Computed values

| crystal | space group | method | result |
|---|---|---|---|
| tetragonal AgCuOTe | P4/nmm | DFT (r2SCAN) | Ag 4d electron count per atom (filled states) 9.8; silver 4d band centre (filled states only, Fermi level at zero) -4.35 eV; Cu 3d electron count per atom (filled states) 9.2; copper 3d band centre (filled states only, Fermi level at zero) -2.67 eV; O 2p electron count per atom (filled states) 5.2; oxygen 2p band centre (filled states only, Fermi level at zero) -4.09 eV |
| rhombohedral cesium potassium barium iodide (CsKBa2I6) | R3 | r2SCAN+rVV10 | Cs 5p electron count per atom (filled states) 6.0; centroid of the occupied Cs 5p PDOS (E_VBM = 0) -6.90 eV; K 3p electron count per atom (filled states) 6.0; centroid of the occupied K 3p PDOS (E_VBM = 0) -12.37 eV; Ba 5p electron count per atom (filled states) 6.0; centroid of the occupied Ba 5p PDOS (E_VBM = 0) -11.86 eV |
| BaCaRh2Ge2 | P4mm | r2SCAN+rVV10 | Ba 5p electron count per atom (filled states) 6.0; barium 5p band centre (filled states only, Fermi level at zero) -13.92 eV; Rh 4d electron count per atom (filled states) 8.4; rhodium 4d band centre (filled states only, Fermi level at zero) -2.93 eV; Ge 4s electron count per atom (filled states) 1.6; germanium 4s band centre (filled states only, Fermi level at zero) -8.86 eV |
| orthorhombic MnSeO3 (manganese selenite) | Pnma | r2SCAN+U | Mn 3d electron count per atom (filled states) 5.2; centroid of the occupied Mn 3d PDOS (E_VBM = 0) -2.33 eV; Se 4p electron count per atom (filled states) 2.1; centroid of the occupied Se 4p PDOS (E_VBM = 0) -5.58 eV; O 2p electron count per atom (filled states) 5.0; centroid of the occupied O 2p PDOS (E_VBM = 0) -3.67 eV |
| orthorhombic SrPt5Ga3 intermetallic | Cmcm | DFT (r2SCAN) | Pt 5d electron count per atom (filled states) 9.0; platinum 5d band centre (filled states only, Fermi level at zero) -3.28 eV; Ga 4s electron count per atom (filled states) 1.3; gallium 4s band centre (filled states only, Fermi level at zero) -7.07 eV; Ga 4p electron count per atom (filled states) 2.3; gallium 4p band centre (filled states only, Fermi level at zero) -3.76 eV |
| tetragonal lanthanum cobalt gallium antimonide (La2CoGaSb) | P4/mmm | r2SCAN+rVV10 | Ga 4s electron count per atom (filled states) 1.3; gallium 4s band centre (filled states only, Fermi level at zero) -6.49 eV; Ga 4p electron count per atom (filled states) 1.9; gallium 4p band centre (filled states only, Fermi level at zero) -2.48 eV; Sb 5s electron count per atom (filled states) 1.6; antimony 5s band centre (filled states only, Fermi level at zero) -9.10 eV |
| orthorhombic magnesium tin germanide (Mg6Sn2Ge) | Immm | DFT (r2SCAN) | Sn 5s electron count per atom (filled states) 1.7; centroid of the occupied Sn 5s PDOS (E_VBM = 0) -7.80 eV; Sn 5p electron count per atom (filled states) 4.7; centroid of the occupied Sn 5p PDOS (E_VBM = 0) -2.36 eV; Ge 4s electron count per atom (filled states) 1.7; centroid of the occupied Ge 4s PDOS (E_VBM = 0) -8.80 eV |
| monoclinic C15H20BrNO3 | P21 | r2SCAN+rVV10 | C 2p electron count per atom (filled states) 2.8; centroid of the occupied C 2p PDOS (E_VBM = 0) -4.63 eV; H 1s electron count per atom (filled states) 0.7; centroid of the occupied H 1s PDOS (E_VBM = 0) -5.01 eV; O 2p electron count per atom (filled states) 4.5; centroid of the occupied O 2p PDOS (E_VBM = 0) -3.72 eV |
| Ga9As8N | P1 | DFT (r2SCAN) | As 4p electron count per atom (filled states) 3.6; centroid of the occupied As 4p PDOS (E_VBM = 0) -3.08 eV; N 2p electron count per atom (filled states) 4.1; centroid of the occupied N 2p PDOS (E_VBM = 0) -4.34 eV |
| C3H10N2O5 | Pna21 | r2SCAN+rVV10 | C 2p electron count per atom (filled states) 2.0; centroid of the occupied C 2p PDOS (E_VBM = 0) -5.74 eV; H 1s electron count per atom (filled states) 0.5; centroid of the occupied H 1s PDOS (E_VBM = 0) -7.32 eV; O 2p electron count per atom (filled states) 4.7; centroid of the occupied O 2p PDOS (E_VBM = 0) -3.16 eV |
| monoclinic Y4Te5Se | C2/m | r2SCAN+rVV10 | Y 4d electron count per atom (filled states) 1.9; Te 5s electron count per atom (filled states) 1.7; tellurium 5s band centre (filled states only, Fermi level at zero) -10.46 eV; Te 5p electron count per atom (filled states) 4.6; tellurium 5p band centre (filled states only, Fermi level at zero) -1.98 eV; Se 4p electron count per atom (filled states) 4.8 |
| orthorhombic Hf3AsN | Cmcm | DFT (r2SCAN) | Hf 5d electron count per atom (filled states) 2.9; hafnium 5d band centre (filled states only, Fermi level at zero) -2.85 eV; As 4s electron count per atom (filled states) 1.4; arsenic 4s band centre (filled states only, Fermi level at zero) -12.62 eV; As 4p electron count per atom (filled states) 3.6; arsenic 4p band centre (filled states only, Fermi level at zero) -4.69 eV |